Formula; Case; Theory; Remark; Result
amorphous SiO2 with 4.1 OH/nm²; "reaction O-H* + MoOCl4 → O-MoOCl3* + HCl at a full inhibitor layer of acetic acid (bound by AcOH + OH* → C2H3O2* + H2O; 3.4 per nm²), less one molecule per cell,, 1.45 nm² of surface per supercell"; r2SCAN+rVV10; "one patch of a glass that a learned potential made; the slab has a lower form"; "Bader charge on the reacting O atom in the transition state -1.40 e; Bader charge on the reacting H atom in the transition state 0.53 e; Bader charge on the reacting Mo atom in the transition state 2.50 e; Bader charge on the reacting Cl atom in the transition state -0.54 e"
anatase TiO2(101) after O-to-F exchange of 3.4 O atoms/nm² (2 F per O removed), starting from the clean surface; reaction O(surface) + 2 HF(g) → 2 F(surface) + H2O(g), periodic surface cell, 1.16 nm² in area; RPBE//r2SCAN+rVV10; not checked against measurements; "average ΔE of reaction over the coverage range from zero to the present coverage -1.05 eV; average reaction energy from 2.6 per nm² to this coverage -1.04 eV"
amorphous Al2O3 with 7.2 F atoms/nm²; B atom (bonded to 3 Cl, and to O of the surface) of intact adsorbed BCl3, coverage = 0.90/nm2; HSE06 ΔSCF on r2SCAN+rVV10 geometries; "not checked against measurements; one small patch, and a learned potential made the glass; the surface is metastable, as it has a lower form; partly dissociated, with a bond stretched by over 18%; at best metastable, as a reacted form is lower; a bond of the surface opens"; B 1s chemical shift referenced to the boron atom bonded to 3 Cl in the free BCl3 molecule -0.54 eV
amorphous Si44N62H26 (a model of SiN:H at 20 at.% H concentration); reaction Si-N + HF → Si-F + H-N of one molecule with one Si-N bond, one 1.86 Å bond screened for low product energy, nearest neighbours 4 N for the attacked Si and 3 Si for the leaving N, whose remaining bonds lie 120° and 128° from this one; transition-state theory on r2SCAN+rVV10; "not checked against measurements; the glass is a bond-switching model; no tunnelling or back reaction"; log10(A/s⁻¹) at 900 °C (ZPE term included in A) 12.8
antipolar orthorhombic (Pbca) Hf0.5Zr0.5O2 with Gd on 6.25% of the cation sites and compensating vacancies on 1.56% of the O sites; clamped to the polar phase's (001) plane at 0% biaxial strain, in its own lowest orientation, one quasi-random Hf15Zr15Gd2O63 cell; LDA; not checked against measurements; ΔE relative to the polar Pca2_1 film -10.1 meV per formula unit
Br in place of one Al atom in the top plane of the Al/Rh-terminated RhAl(110) surface; Br relaxes off the site; RPBE on rescaled rev-vdW-DF2 geometries; the same calculation in rev-vdW-DF2 missed its lab check on pure metals; "E_sub (Br from HBr(g) − ½H2(g), Al to Al(s)) 1.34 eV; energy of the impurity at this site relative to the same kind of site 4.3 Å deep (negative means more stable here) -5.06 eV"
tetragonal-phase HfO2 with space group P42/nmc; in-plane cell vectors of the polar phase's (011) plane scaled by -3% biaxial strain, own orientation of lowest energy; r2SCAN+rVV10; "not checked against measurements; the tetragonal cell is distorted, and is tetragonal only on average"; ⟨ε∞⟩ 4.52
bare Rh(111); Sn atom (bonded to 4 N, and to 2 Rh of the surface) of intact adsorbed Sn(NMe2)4, coverage 1.01 per nm²; PBEsol ΔSCF on r2SCAN+rVV10 geometries; "its lab check passed, but had no case like this; partly dissociated, with a bond stretched by over 18%; its calibration, in a metal, may not carry over; at best metastable, as a reacted form is lower"; BE(Sn 3d5/2) relative to the Fermi edge with single-line experimental calibration 484.99 eV
amorphous Si3N4 with surface densities of 4.3 NH2 and 4.3 NH per nm²; dichlorodimethylsilane adsorbed, 1.16 nm² of surface per supercell; transition-state theory on HSE06-D3(BJ)//r2SCAN+rVV10; "not checked against measurements; one patch of a glass that a learned potential made; the slab has a lower form"; "activation energy for molecular desorption from the Arrhenius equation at 250 °C 0.66 eV; log10(k_des/s⁻¹) for molecular desorption at 150 °C 9.5; log10(k_des/s⁻¹) for molecular desorption at 250 °C 11.0; log10(k_des/s⁻¹) for molecular desorption at 350 °C 12.0; log10(k_des/s⁻¹) for molecular desorption at 450 °C 12.7"
clean Al(111) surface; "O atom (bonded to O, and to Al of the surface; one of 2 alike) of intact adsorbed O3, coverage = 0.91/nm2"; PBEsol ΔSCF on r2SCAN+rVV10 geometries; "not checked against measurements; at best metastable, as a reacted form is lower"; O 1s XPS chemical shift referenced to O bonded to O in gas-phase O3, with the work function of the surface without adsorbate added -6.81 eV
the gas-phase reaction Be(NEtMe)2 → Be(NHMe)(NEtMe) + C2H4; -; ωB97M-V//PBE0-D3(BJ); not checked against measurements; "enthalpy of reaction at 298 K 81.9 kJ/mol; reaction free energy at 298 K and 1 bar 30 kJ/mol; reaction free energy at 500 K and 1 bar -7 kJ/mol; reaction free energy at 700 K and 1 bar -43 kJ/mol"
polar orthorhombic (Pca21) ZrO2 with Ga on 3.12% of the cation sites and Ta on 3.12% of the cation sites; zero stress, single Zr30GaTaO64 SQS, homogeneous polarization switching via Pbcm, O ions crossing the cation planes; LDA; not checked against measurements; "barrier height for polarization switching 127.1 meV per formula unit; energy offset of the reversed-polarization state from the starting state, without dopant migration -0.9 meV per formula unit; ½ΔP on switching, c-axis component 68.6 μC/cm²"